Within HSE06, Ca$_4$Hf$_3$O$_{10}$ [Pbca, orthorhombic] is found to have a volume of 13 Å³ per atom.
Li2Ca2MgSn2Te6 [R-3m] was studied in r2SCAN, where its shear modulus equals 23 GPa and its Young's modulus equals 57 GPa.
Within r2SCAN, Sb$_4$SrTi$_3$ [Fmmm, orthorhombic] is found to have a magnetic moment of 0.0 μB per atom.
Ti2GeSi3 [Amm2] was studied in r2SCAN, where its volume equals 15 Å³ per atom.
gallium vanadate [C2/m, monoclinic] was studied in HSE06, where its calculated least direct gap equals 3.90 eV.
Ba$_2$Sb$_2$Zn [Ibam, orthorhombic] was studied in HSE06, where its calculated least direct gap equals 0.99 eV and its calculated band gap with spin-orbit coupling equals 0.57 eV.
Within r2SCAN's harmonic phonons, InLiMgTe$_3$ [Cc, monoclinic] is found to have a zero-point shift of the gap at a fixed lattice, with r2SCAN's phonons of -104 meV and a shift of the gap at 300 K at a fixed lattice, with r2SCAN's phonons of -292 meV.
Within r2SCAN+rVV10, AsI$_5$Rb$_2$ [I4mm, tetragonal] is found to have a magnetic moment of 0.0 μB per atom.
Within r2SCAN+rVV10, AlO$_{14}$P$_4$V [P-1, triclinic] is found to have a formation energy of -2.5 eV per atom.
ClNbS$_5$W$_2$ [P-3m1, trigonal] was studied in HSE06+D3, where its formation energy equals -1.1 eV per atom.
Within r2SCAN, ruthenium sesquisilicide [Pca2$_1$, orthorhombic] is found to have a formation energy of -0.6 eV per atom.
Ca2Cd15Al2Si6O32 [P-1] was studied in r2SCAN, where its shear modulus equals 39 GPa and its Young's modulus equals 106 GPa.
Co$_3$Si$_4$V [R3, rhombohedral] was studied in r2SCAN, where its density equals 6.18 g/cm³, its energy above competing phases equals 135 meV/atom, its cohesive energy equals 5.05 eV/atom and its states at Fermi level equals 0.17 per eV per atom.
Within r2SCAN, the (210) facet of Ba$_3$O$_{12}$Sc$_2$Te$_2$ [P-4m2, tetragonal] (remark: may be polar) is found to have a surface energy of 1.3 J/m².
Within PBEsol, AlBeLuO$_4$ [Pnma, orthorhombic] is found to have a formation energy of -3.2 eV per atom.
The (10-13) surface of Ca7BeZn16Sb16 [P3m1] was studied in r2SCAN (remark: perhaps lowered by a distortion), where its surface energy equals 0.5 J/m².
Within HSE06+D3, silicon monosulfide [P2$_1$/c, monoclinic] is found to have a volume of 21 Å³ per atom.
Mg$_4$Mo$_3$O$_{12}$ [Pnma, orthorhombic] was studied in r2SCAN+U, where its shear modulus equals 53 GPa and its Young's modulus equals 134 GPa.
Within HSE06, Gd2CrO6 [C2/c] is found to have a calculated band gap of 2.2 eV.
BrC$_4$NbSc$_4$ [R-3m, rhombohedral] was studied in r2SCAN, where its share of the equilibrium shape on its main form of face equals 58 %, its elongation of the equilibrium shape equals 1, its sphericity of the equilibrium shape equals 0.67 and its formation energy of a 5 nm particle equals -0.793 eV per atom.
BLaNi$_4$ [P6/mmm, hexagonal] was studied in r2SCAN, where its formation energy equals -0.4 eV per atom.
Within r2SCAN, Ni$_2$Rh$_3$Si$_3$ [Pbam, orthorhombic] is found to have a density of 8.49 g/cm³, a cohesive energy of 5.59 eV/atom and a states at Fermi level of 0.501 per eV per atom.
Within HSE06, MnSe$_{12}$VW$_4$ [Amm2, orthorhombic] is found to have a calculated band gap of 0.0 eV.
BCo$_7$Cs$_{16}$Li$_{16}$O$_{32}$ [P1, triclinic] was studied in r2SCAN+U (remark: the magnetic order is undecided), where its largest atomic moment equals 2.95 μB, its magnetisation equals 0.06 T and its lead of parallel spins over the best other order equals -5 meV per magnetic atom.